MgMn2ZnGe2 (P4mm) by r²SCAN -> largest atom-resolved magnetic moment 3.48 μB, magnetization 0.00 T, spin polarization ratio at the Fermi energy (absolute value) 0.0 %, ferromagnetic stabilization energy relative to the lowest competing magnetic order -81 meV per magnetic atom